DFT results

WC run on titanium nitride (TiN), nitrogen-site chlorine, 1 of 16 replaced (remark: doubtful: it includes the strain energy of another functional's geometry) finished: substitution energy = 4.2 eV
r2SCAN meta-GGA run on B6P5As (Cm, monoclinic), phosphorus-site carbon (site 4 of 5), 1 of 15 replaced (remark: doubtful) finished: substitution energy = 2.5 eV
DFT (PBEsol) run on In2GaN3 (P3m1), Sn substituting for In (site 4 of 4), 1 in 12 (remark: doubtful) finished: substitution energy = 0.2 eV
DFT (PBEsol) run on CoAl3 (P4/mmm), Au substituting for Co, 1 in 8 finished: substitution energy = 0.9 eV
r2SCAN meta-GGA run on silver gold fluoride (AgAuF4) (Fmmm, orthorhombic), silver-site lead, 1 of 4 replaced finished: substitution energy = -2.7 eV
DFT (PBEsol) run on molybdenum aluminum germanide (MoAlGe) (P3_212, trigonal), germanium-site antimony, 1 of 9 replaced finished: substitution energy = 0.6 eV
DFT (PBE) run on rock-salt ZrN (Fm-3m), O substituting for N, 1 in 16 (remark: doubtful: it includes the strain energy of another functional's geometry) finished: substitution energy = -1.2 eV
vdW-DF2 run on CsCl-type PdLi, palladium-site nickel, 1 of 16 replaced (remark: doubtful: it includes the strain energy of another functional's geometry) finished: substitution energy = 1.1 eV
SevenNet-l3i5 (machine-learned potential) run on zirconium titanium nitride (ZrTiN2) (R-3m, rhombohedral), zirconium-site hafnium, 1 of 7 replaced finished: substitution energy = -0.3 eV
r2SCAN meta-GGA run on intermetallic Ag3Cu2In (P-6m2, hexagonal), silver-site gold (next to 12 Ag), 1 of 12 replaced finished: substitution energy = -0.3 eV
DFT (PBEsol) run on tin germanide (SnGe) (P-3m1, trigonal), germanium-site phosphorus, 1 of 18 replaced finished: substitution energy = 0.5 eV
DFT (PBEsol) run on tin germanide (SnGe2) (P3m1, trigonal), germanium-site indium (next to 4 Ge), 1 of 16 replaced finished: substitution energy = 0.2 eV
DFT (PBEsol) run on SiGe (P1, triclinic), silicon-site boron (site 3 of 6), 1 of 12 replaced (remark: doubtful: it includes the strain energy of another functional's geometry) finished: substitution energy = 0.9 eV
r2SCAN meta-GGA run on HfSnS4 (Imma), Ga substituting for Sn, 1 in 4 (remark: doubtful: it includes the strain energy of another functional's geometry) finished: substitution energy = 0.7 eV
RPBE run on Si7C (P-43m, cubic), silicon-site nitrogen (next to 1 C), 1 of 28 replaced (remark: doubtful: it includes the strain energy of another functional's geometry) finished: substitution energy = -0.8 eV
DFT (PBEsol) run on iron carbide (Fe3C) (Pnma, orthorhombic), iron-site manganese (13-fold site), 1 of 24 replaced finished: substitution energy = -0.1 eV
PET-OMat-S (machine-learned potential) run on Li2TaNbO6 (R3), Na substituting for Li (site 1 of 2), 1 in 8 finished: substitution energy = 0.7 eV
DFT-LDA run on AlBAs2 (R3m), Si substituting for As (next to 1 B), 1 in 14 (remark: doubtful) finished: substitution energy = 1.3 eV
DFT (PBE) run on Ga3As2Bi (P1, triclinic), gallium-site germanium (site 5 of 6), 1 of 12 replaced (remark: doubtful) finished: substitution energy = 0.7 eV
DFT (PBE) run on cubic RuTe2, tellurium-site bismuth, 1 of 16 replaced finished: substitution energy = 1.2 eV
DFT (PBEsol) run on CdCuGe (Ima2), As substituting for Ge, 1 in 8 finished: substitution energy = 0.0 eV
rev-vdW-DF2 run on WTaS3Se (P3m1, trigonal), selenium-site tellurium (next to 3 W), 1 of 6 replaced finished: substitution energy = 0.8 eV
optB88-vdW run on CdSnAs2 (R-3m), Ga substituting for Sn, 1 in 7 (remark: doubtful: it includes the strain energy of another functional's geometry) finished: substitution energy = 0.1 eV
rev-vdW-DF2 run on lead tin oxide (PbSn2O3) (P4/nmm, tetragonal), tin-site bismuth (site 2 of 2), 1 of 8 replaced finished: substitution energy = 1.4 eV